Computed values

[GGA-PBE] W₂Ta₂Ge₃Si₅ in Pm, no. 6: DOS near EF (about ±0.4 eV) = 0.247 states/eV per atom
[GGA-PBEsol] hafnium titanium nitride (HfTi₂N₃) in P3̄m1, no. 164: DOS near EF (about ±0.4 eV) = 0.374 states/eV per atom
[r²SCAN] intermetallic Li₁₃Sn₅ in P3̄m1, no. 164, under 6 GPa pressure: DOS near EF (about ±0.4 eV) = 0.160 states/eV per atom
[RPBE] NbWTi2O8 in Pm: DOS near EF (about ±0.4 eV) = 0.426 states/eV per atom
[rev-vdW-DF2] tantalum titanium molybdenum sulfide (Ta₂TiMoS₈) in Pmm2, no. 25, biaxially strained by +0.5% in the (010) plane: DOS near EF (about ±0.4 eV) = 0.628 states/eV per atom, E_strained − E_unstrained = 0.615 meV atom⁻¹, average in-plane stress (tensile positive) = 1.153 GPa
[rSCAN] cubic rhenium trioxide: DOS near EF (about ±0.4 eV) = 0.223 states/eV per atom
[optB88-vdW] Ge₃Sb₄ in Fd3̄m, no. 227: DOS near EF (about ±0.4 eV) = 0.719 states/eV per atom, elastic stiffness c11 = 42.25 GPa, elastic stiffness c12 = 40.98 GPa, elastic stiffness c44 = -1.60 GPa
[GGA-PBE] MoSn3S8 in R-3m, +2% biaxial strain in the (0001) plane: DOS near EF (about ±0.4 eV) = 0.480 states/eV per atom, E_strained − E_unstrained = 3.863 meV atom⁻¹, average in-plane stress (tensile positive) = 1.259 GPa
[GGA-PBEsol] Na5LiSe6 in P-62m, at 3 GPa (remark: doubtful: the k-mesh, or the interpolation on it, may be too coarse): DOS near EF (about ±0.4 eV) = 0.306 states/eV per atom
[GGA-PBE] barium yttrium nickel oxide (Ba₂YNi₄O₈) in Cmmm, no. 65: DOS near EF (about ±0.4 eV) = 0.581 states/eV per atom, spin polarization P close to the Fermi level = -30.87 %, highest spin moment of any atom = 0.385 μ_B
[GGA-PBE] copper nickel rhodium sulfide (CuNiRh₄S₈) in F4̄3m, no. 216: DOS near EF (about ±0.4 eV) = 0.607 states/eV per atom
[PW91] Li₂TaNbP₂I₂ in P6̄m2, no. 187: DOS near EF (about ±0.4 eV) = 0.623 states/eV per atom
[GGA-PBEsol] intermetallic CoAg in R3̄m, no. 166, spins antiparallel between neighbouring (101̄1) planes: DOS near EF (about ±0.4 eV) = 1.552 states/eV per atom, highest spin moment of any atom = 1.510 μ_B, E − E(FM start) = 174.3 meV per Co atom
[LDA] cubic cobalt diselenide: DOS near EF (about ±0.4 eV) = 0.711 states/eV per atom, highest spin moment of any atom = 0.000 μ_B
[GGA-PBEsol] hafnium vanadium titanium oxide (HfVTi₂O₈) in Cmm2, no. 35, biaxially strained by -1% in the (100) plane (remark: doubtful: the average over energy may be far from the value at the Fermi level itself, and can even change the other way): DOS near EF (about ±0.4 eV) = 0.283 states/eV per atom
[LDA] magnesium antimonide (MgSb₂) in Amm2, no. 38: DOS near EF (about ±0.4 eV) = 0.448 states/eV per atom, energy relative to the P21/m phase = 42.26 meV atom⁻¹
[GGA-PBEsol] hafnium niobium nitride (HfNb₂N₃) in P2/m, no. 10, under 15 GPa pressure: DOS near EF (about ±0.4 eV) = 0.383 states/eV per atom
[PBE+D3(BJ)] molybdenum rhenium sulfide (Mo₃ReS₈) in Pmm2, no. 25, under uniaxial strain of +1.5% in the [010] direction, other dimensions fixed: DOS near EF (about ±0.4 eV) = 0.239 states/eV per atom
[LDA] VSSe in P3m1, no. 156, biaxially strained by +2% in the (0001) plane: DOS near EF (about ±0.4 eV) = 0.654 states/eV per atom, spin polarization P close to the Fermi level = -10.89 %, highest spin moment of any atom = 0.618 μ_B
[GGA-PBE] yttrium scandium nitride (YSc₅N₆) in P3̄m1, no. 164: DOS near EF (about ±0.4 eV) = 0.038 states/eV per atom
[PW91] TaB2 in P63/mmc: DOS near EF (about ±0.4 eV) = 0.098 states/eV per atom
[LDA] lutetium palladium germanide (Lu₄PdGe₈) in Pmm2, no. 25: DOS near EF (about ±0.4 eV) = 0.347 states/eV per atom
[GGA-PBE] Pd₂TeSe₃ in P2₁, no. 4: DOS near EF (about ±0.4 eV) = 0.568 states/eV per atom
[PBE+D3(BJ)] HfV4S5Se5 in P3m1: DOS near EF (about ±0.4 eV) = 0.600 states/eV per atom, highest spin moment of any atom = 0.982 μ_B